Simulation summary

(0001)-oriented β-Si₃N₄ with 6.0 NH₂ and 6.0 NH surface species per nm², band of the scissor of NH2 bonded to Si (mixed with the antisymmetric deformation of CH3 bonded to N; one mode per cell) at the reacting site after the step N-H* + SiMe2(NMe2)2 → N-SiMe2(NMe2)* + HNMe2, 1.5 nm² cell
functional: rev-vdW-DF2
remark: such values missed their lab check in r2SCAN+rVV10; the product may have lower forms
harmonic wavenumber: 1488 cm-1